Calculated properties

At the r2SCAN level, Ga2Zn3Ag2(100) surface [C2/m] (4.3 Å thick) shows a calculated band gap of 0.00 eV.
At the r2SCAN+SOC level, substitutional Pb on the Pd site (site 2 of 2) in TiAl3-type InPd3 [I4/mmm] (1/24 substitution) (remark: doubtful: it includes the strain energy of another functional's geometry) shows a substitution energy of 1.20 eV.
At the PBEsol level, the (010) surface of CaZnAs [C2/m] (12.6 Å film) shows an ionization energy of 3.47 eV.
According to r2SCAN, AuScY2(010) surface [Imm2] (5.1 Å thick) has a mean distance to the nearest neighbour of 2.874 Å, a distance between the film's outermost nuclei of 2.905 Å and a shortest distance between two atoms of 2.808 Å.
According to rVV10, substitutional Sn on the Al site in AlInTe3 [R3m] (1/7 substitution) has a density of states within about 0.4 eV of the Fermi level of 0.327 states/eV per atom.
According to r2SCAN+SOC, substitutional Ga on the Ta site in θ-tantalum mononitride [P-6m2] (1/18 substitution) has a density of states within about 0.4 eV of the Fermi level of 0.219 states/eV per atom.
At the vdW-DF-cx level, ordered Sn0.4Si0.2Ge0.4 [C2/m] shows a density of states within about 0.2 eV of the Fermi level of 0.505 states/eV per atom.
According to HSE06+D3, BiPS [P1] (remark: doubtful: the cells may differ in a second way, such as a distortion that only some of them made, so their differences needn't come from the stated change) has a lattice constant a of 4.504 Å, a lattice constant b of 5.801 Å, a lattice constant c of 6.846 Å, a density of 5.853 g/cm³ and a mean distance from Bi to its 2 nearest neighbours of 2.657 Å.